Simulation summary

## wurtzite AlN in P63mc, vanadium (V, which isn't a vacancy) on Al's site, charge +1, spin 1/2, about Cs symmetry, nucleus: Al with 4 N at 1.88 to 1.93 Å, 3.13 Å from the atom with the most spin, mean of 2 alike
PBEsol on HSE06 geometries results
remark: not a gapped ground state in this method; sensitive to the k-mesh
²⁷Al nuclear quadrupole coupling constant (NQCC): 3.54 MHz
∫(ρ↑ − ρ↓) dV over the atom's Voronoi cell: 0.005 electrons